Task: estimate the MACE-MPA-0+D3(BJ) (machine-learned potential) result for wurtzite aluminum antimonide.
Answer: bulk modulus K 59 GPa
When AlSb (zincblende, F-43m) is measured, the bulk modulus is 57 GPa (EDXD).